amorphous Ta2O5 with 4.7 OH groups/nm², O atom (in C4H13N2OTi; bonded to H and Ti; donating an H bond to O) of the adsorbed product of the step O-Ti(NMe2)3* + H2O → O-Ti(NMe2)2(OH)* + HNMe2 (earlier: Ti(NMe2)4 binds at O-H and loses NMe2 as HNMe2), coverage = 0.79/nm2 by r2SCAN on r2SCAN+rVV10 geometries (remark: one small patch, and a learned potential made the glass; the surface is metastable, as it has a lower form; the product may have lower forms) -> net Bader charge of the oxygen atom in the ground state -1.23 e, final-state partial charge on O from Bader analysis, including the charge of the core hole -0.78 e, increase in the adsorbate's Bader electron population with the core hole (an overestimate of the charge transfer) 0.25
hydroxylated hexagonal La2O3(0001), with 10.0 OH per nm², surface O atom (bonded to 3 La, and to Mo of the adsorbate; 0.8 Å below the adsorbate-free surface's top heavy atom) beside intact adsorbed MoO2Cl2, coverage 0.83 per nm² by r2SCAN on r2SCAN+rVV10 geometries (remark: one of several forms of this termination; the surface is metastable, as it has a lower form; partly dissociated, with a bond stretched by over 18%; a bond of the surface opens; a little less sure, as it converged slowly) -> final-state partial charge on O from Bader analysis, including the charge of the core hole -0.76 e
hydroxyl-terminated monoclinic HfO2 (-111) (terminal OH: 2.3 nm⁻², bridging OH: 2.3 nm⁻², H2O: 2.3 nm⁻²), surface O atom (bonded to H and Hf; accepting an H bond from N; level with the adsorbate-free surface's top heavy atom) beside reacted Zr(NMe2)4 (turned into C8H26N4Zr (with H2 from the slab, on O)), coverage = 0.76/nm2 by r2SCAN on r2SCAN+rVV10 geometries (remark: other products may be lower) -> net Bader charge of the oxygen atom in the ground state -1.31 e, final-state partial charge on O from Bader analysis, including the charge of the core hole -0.98 e
unfunctionalized (10-10) face of ZnO in the wurtzite structure, surface O atom (bonded to 3 Zn, and to Al of the adsorbate; 0.1 Å above the adsorbate-free surface's top heavy atom; O-Zn 2.00 to 2.12 Å, O-adsorbate Al 1.81 Å) beside the adsorbed product of the step AlMe2(OiPr) → AlMe(OiPr)* + Me*, coverage = 0.75/nm2 by r2SCAN on r2SCAN+rVV10 geometries (remark: the product may have lower forms) -> net Bader charge of the oxygen atom in the ground state -1.43 e, final-state partial charge on O from Bader analysis, including the charge of the core hole -0.88 e